Calculated properties

According to DFT (PBEsol), AuNi2Sn in P-6m2, no. 187 has a N(E) within ~0.2 eV of E_F of 0.537 states/eV per atom and an avg. Fermi velocity v_F of 4.540 10⁵ m/s.
According to optB86b-vdW, rock-salt TiN in Fm-3m (+2.25% biaxial strain in the (001) plane) has a N(E) within ~0.2 eV of E_F of 0.448 states/eV per atom, an avg. Fermi velocity v_F of 6.675 10⁵ m/s, a strain-induced change in total energy of 18.48 meV/atom and an average in-plane stress (σ_xx + σ_yy)/2 (tensile > 0) of 13.60 GPa.
At the SCAN level, Li2InSb in P4/mmm, no. 123 (biaxially strained by +1.6% in the (001) plane) shows a N(E) within ~0.2 eV of E_F of 0.277 states/eV per atom.
According to DFT (PBEsol), Co3Pd in C2/m, no. 12 (with the lattice vectors of Co3Cu) has a N(E) within ~0.2 eV of E_F of 1.006 states/eV per atom, an avg. Fermi velocity v_F of 3.065 10⁵ m/s, a spin polarisation in the vicinity of the Fermi level of -72.52 % and a maximum atom-resolved spin moment of 1.710 μ_B.
According to DFT (PBE), 3R-lithium titanium disulfide in R-3m, no. 166 has a N(E) within ~0.2 eV of E_F of 0.550 states/eV per atom and an avg. Fermi velocity v_F of 3.415 10⁵ m/s.
According to r2SCAN meta-GGA, PtPbSeTe in P4/mmm has a N(E) within ~0.2 eV of E_F of 0.416 states/eV per atom.
According to DFT-LDA, TaVN2 in P3m1 has a N(E) within ~0.2 eV of E_F of 0.457 states/eV per atom and an avg. Fermi velocity v_F of 2.521 10⁵ m/s.
According to DFT (PBE), Ca2Au2Pb in P4/mbm, no. 127 (+1% axial strain in the [110] direction) has a N(E) within ~0.2 eV of E_F of 0.423 states/eV per atom and a longitudinal stress in uniaxial tension (+) or compression (−) of 0.616 GPa.
At the DFT (PBE) level, body-centered cubic elemental tantalum ((001) in-plane biaxial strain of +2%, no out-of-plane cell relaxation) shows a N(E) within ~0.2 eV of E_F of 1.414 states/eV per atom, an avg. Fermi velocity v_F of 5.586 10⁵ m/s, a strain-induced change in total energy of 18.51 meV/atom and an average in-plane stress (σ_xx + σ_yy)/2 (tensile > 0) of 7.730 GPa.
At the r2SCAN meta-GGA level, LiOsO3 (lithium osmate) in R-3c, no. 167 shows a N(E) within ~0.2 eV of E_F of 0.529 states/eV per atom.
According to DFT (PBE), ReRu3 in P6_3/mmc, no. 194 (biaxially strained by +2.25% in the (10-10) plane) has a N(E) within ~0.2 eV of E_F of 0.736 states/eV per atom.
According to WC, MoVSe4 in Cmmm, no. 65 has a N(E) within ~0.2 eV of E_F of 0.881 states/eV per atom, a spin polarisation in the vicinity of the Fermi level of 11.15 % and a maximum atom-resolved spin moment of 0.377 μ_B.